DFT results

BaSi$_{2}$ [P6/mmm], (11-20) facet, 12.3 Å film; DFT (PBEsol); average distance from each atom to its closest neighbor: 2.712 Å; film thickness t from the outermost nuclear positions: 10.75 Å; shortest interatomic distance: 2.351 Å